SrWF6 [C2/m] | PET-MAD-S 1.6 (machine-learned potential) (remark: doubtful: it relaxed to a cell whose proportions differ from the given one's by over 8%) | elastic Debye temperature 281.9 K